Computed values

MgZnO$_2$ [P3m1, #156]
functional: SevenNet-l3i5 (machine-learned potential)
Debye temperature from elastic wave velocities: 467.6 K

YAlO3 [P3m1]
functional: GGA-PBEsol
Debye temperature from elastic wave velocities: 416.1 K